Computed values

## hydroxylated α-cristobalite SiO₂(101) (single silanols, 4.9 OH/nm²), reaction O-Al(iBu)2* + H → O-Al(iBu)* + isobutane (ligand's removal by a hydrogen atom; following O-H* + Al(iBu)3 → O-Al(iBu)2* + isobutane; the grafted Al is bonded to one O and one OH of the surface), A_cell = 1.63 nm²
rev-vdW-DF2//r2SCAN+rVV10 results
remark: not checked against measurements; no other adsorption site was searched
adsorption energy before reaction (negative if bound): -0.11 eV